Calculated properties

Q: What does r2SCAN give for the (111) surface of La6CSb2 (space group Fm-3m) (5.8 Å film)?
A: The ⟨d_NN⟩ is 2.745 Å, the distance between the top and bottom atomic planes of the slab is 2.988 Å and the smallest interatomic separation is 2.524 Å.

Task: estimate the r2SCAN result for Sb substituting for S (site 3 of 3) in MgLa3AlS7 (space group P63) (1 in 14).
Answer: net μ_spin per cell 1 μ_B and highest spin moment of any atom 0.323 μ_B